Co adatom on Ru(10-10) / GGA-PBEsol / shortest interatomic distance to Ru at the equilibrium adsorption site (lowest in energy) 2.42 Å / vertical adatom height in the most favourable adsorption site, referenced to the clean surface's outermost atom 1.33 Å / Bader partial charge at the energetically preferred site 0.14 e / adatom local spin magnetic moment, magnitude, by Hirshfeld analysis at the energetically most favourable site 1.67 μB
wurtzite-structure AlN containing 25 at.% zinc and 8.33 at.% molybdenum relative to total cations, zero stress, single Al32Zn12Mo4N48 SQS, homogeneous polarization switching via the nonpolar h-BN-like phase / HSE06 on r2SCAN+rVV10 geometries (remark: an electronic state is unsure; a structure has almost no gap, so the k-mesh may be too coarse; a structure wasn't relaxed in its final electronic state) / calculated bandgap energy (at the transition state) 0.38 eV
bilayer of GaSe-type GaInS2 (S-Ga-In-S from the bottom) on HfSe2 midway between AbC AccA and AbC BaaB stacking, registry given bottom first, anions in caps, strained to a shared lattice constant a / HSE06-D3(BJ) on r2SCAN+rVV10 geometries (remark: not checked against measurements) / potential step (top vacuum minus bottom vacuum) -397.5 mV
amorphous Ga-Zn oxide (Ga:Zn = 2:1), O atom (bonded to 2 Ga and 1 Zn; 3.45 Å from the defect) at interstitial H (charge -1; as a hydroxyl; nearest metals Ga at 2.5 Å, Zn at 2.5 Å, Zn at 2.5 Å, Zn at 2.6 Å and Ga at 2.7 Å) / LAK on r2SCAN geometries (remark: such values missed their lab check; a learned potential made the glass; metals trap two of the electrons; includes a lasting rearrangement of the glass) / ¹⁷O quadrupole coupling constant (C_Q) 5.01 MHz
bare tetragonal SrTiO3(001), SrO-ended, ordered monolayer of the amine C10H6F17N (R-NH2 → RNH2*, R = 1H,1H,2H,2H-perfluorodecyl) / optB88-vdW on rev-vdW-DF2 geometries (remark: this kind of calculation missed its lab check) / grafting density σ with minimum energy per molecule (σ = 1.65, 2.2 or 3.3) 1.65 molecules/nm²
amorphous gallium zinc oxide with an atomic Ga:Zn ratio of 5:1, Ga atom (bonded to 4 O; 3.09 Å from the defect) at an O vacancy (charge +2; the missing O was bonded to 3 Ga; nearest metals Ga at 2.2 Å, Ga at 2.4 Å, Ga at 2.5 Å, Ga at 2.5 Å and Ga at 2.8 Å) / r²SCAN (remark: such values missed their lab check; a learned potential made the glass; includes a lasting rearrangement of the glass) / NQCC C_Q for Ga-71 13.9 MHz / asymmetry ηQ of the quadrupole coupling tensor 0.53
RuCl2(CO)3(ads) → RuCl2(CO)2(ads) + CO(ads) on the Al-terminated (100) surface of RuAl at a C2H5 precoverage of 3.7 nm⁻², lateral cell area: 1.07 nm² / RPBE//rev-vdW-DF2 (remark: the layer rearranges into a higher form than its reference, and a lower one may exist) / reaction barrier measured from the adsorbed reactant 1.25 eV
single Ni atom adsorbed at the B step edge (triangular microfacet) of Pd(111) / GGA-PBEsol / E(step foot) − E(terrace) -0.829 eV
clean Rh(111) surface, band of the bend of CH bonded to two C and Ru (mixed with the C-C stretch of CH bonded to two C and Ru; the 4th highest in wavenumber of 6 such; 2 modes per cell) at the reacting site after the step RuCp2 → Ru(C5H5)* + C5H5*, A_cell = 1.0 nm² / r2SCAN+rVV10 (remark: the product may have lower forms) / contribution of the assigned motion to the band 55 %
iridium dioxide (P42/mnm, #136), vacancy-mediated migration of silicon, at an Ir lattice site with a paired Ir vacancy, rich limits bounded by the pure elements or by spontaneously forming vacancies, no competing compounds included / PBEsol on r2SCAN geometries (remark: the same calculation in r2SCAN missed its lab check; diffusion in real samples may be far faster) / Ea for diffusion, equilibrium cv, Ir-rich 7.15 eV / Ea for diffusion, equilibrium cv, O-rich 4.50 eV
dissociation of adsorbed CH3OH to adsorbed CH3 and OH on the Ir(111) surface with CO preadsorbed at a coverage of 3.9 nm⁻², lateral cell area: 1.03 nm² / harmonic transition-state theory on optB88-vdW//rev-vdW-DF2 (remark: the same calculation in rev-vdW-DF2 missed its lab check on clean surfaces' barriers) / log10(k1/s⁻¹), forward step, T = 200 °C -6.8 / log10(k1/s⁻¹), forward step, T = 300 °C -3.3 / log10(k1/s⁻¹), forward step, T = 400 °C -0.8 / log10 of the site-normalized backward rate constant in s⁻¹ at unit coverages, 300 °C -2.6 / decadic logarithm of the reactive sticking coefficient at 300 °C in the absence of blocking by the layer -14.9
monoclinic hafnium dioxide (P21/c, #14), N_O–Ba_Hf, charge +3, on the O site with 3 Hf at 2.04 to 2.14 Å, atom: Ba with 9 O at 2.31 to 3.19 Å and 1 N at 2.82 Å, part of the defect / r²SCAN / Ba Bader charge q (ground state) 1.57 e
β-Si3N4(0001) (OH: 6.0 nm⁻², NH: 6.0 nm⁻²), loss peak (mostly the bend of NH bonded to two Si) in the infrared difference spectrum (after less before, reacting groups only, field normal to the surface, 20 cm-1 line width) of the step O-H* + HfCl4 → O-HfCl3* + HCl, A_cell = 1.5 nm² / r2SCAN+rVV10 (remark: not checked against measurements; the product may have lower forms) / IR band strength lost per cell, taken as that of one line with the same peak amplitude 23 km/mol
H-saturated Ge(100)-(2×1) dimer surface, one H per dimer atom, reaction Ge-H* + Ta(NMe2)5 → Ge-NMe2* + TaH(NMe2)4 (ligand's swap with surface hydrogen), lateral cell area of 1.28 nm² / RPBE//r2SCAN+rVV10 (remark: not checked against measurements) / precursor-state adsorption energy before reaction (negative = bound) 0.71 eV / reaction energy ΔE, separated reactants → separated products 0.43 eV / pre-desorption reaction energy, from separated reactants to adsorbed products 1.02 eV / energy of desorption of the gaseous product -0.59 eV
cleavage of the In–O bond by H2SO4 in water for the In(OH)2(H2O)-OIn(OH)2(H2O) cluster model of In2O3, reactants plus 3 explicit H2O, preformed etchant complex conc. 1 M, incoming group attaches to the metal first / ωB97M-V/SMD//B3LYP-D4 (remark: this method missed its lab check; includes the metal's uptake of water; the metal may hold too few waters; forms with a further bridge, which can be much lower, were left out) / Gibbs free energy of association of the separated reactants into the reactant complex at 25 °C -139.0 kJ mol⁻¹ / Gibbs free energy of the first transition state (In-O bond formation) relative to the separated reactants at 25 °C -125.1 kJ mol⁻¹ / ΔG(INT) relative to isolated reactants (bond unbroken, new metal-bound group other than H₂O, T = 25 °C) -160.1 kJ mol⁻¹ / G_rel(TS2) at 25 °C (In–O bond rupture, isolated reactants = 0) -107.1 kJ mol⁻¹ / ΔGPC relative to isolated reactants (T = 25 °C) -124.0 kJ mol⁻¹
cleavage of the Si–N bond by H3PO4 in water for the SiF3-NHCH3 cluster model of SiCN, 3 additional explicit H₂O, etchant at 1 mol L⁻¹, associative reaction path / ωB97M-V/C-PCM//B3LYP-D4 (remark: this method missed its lab check; no saddle was found, so a constrained structure stands in for it) / Gibbs free energy of the first transition state (Si-O bond formation) relative to the separated reactants at 25 °C 29.0 kJ mol⁻¹